Sc$_2$Pt$_3$Si$_5$ in No. 72; r2SCAN meta-GGA; interband ε2 (3 eV): 17; interband ε2 (5 eV): 9.0
HfTa$_5$C$_5$ in No. 12; r2SCAN meta-GGA; interband ε2 (3 eV): 13; interband ε2 (5 eV): 11
HfCoGa$_5$ in No. 123; r2SCAN meta-GGA; interband ε2 (0.5 eV): 35; interband ε2 (0.75 eV): 28; interband ε2 (1 eV): 20; interband ε2 (1.25 eV): 22; interband ε2 (1.5 eV): 24; interband ε2 (2 eV): 19
Sr$_5$Ag$_3$ in No. 140; r2SCAN meta-GGA; interband ε2 (0.5 eV): 66; interband ε2 (0.75 eV): 53; interband ε2 (1 eV): 31; interband ε2 (1.25 eV): 21; interband ε2 (1.5 eV): 15; interband ε2 (2 eV): 7.4